| Compound | Symmetry | Functional | Hyperbolic bandwidth [eV] | avg. Im ε_inter for λ from 800 to 2500 nm |
|---|---|---|---|---|
| HgRhPu | Cmcm, orthorhombic | r2SCAN | 0.00 | 51 |
| MgZn2-type Pb2K | - | r2SCAN | 0.00 | 41 |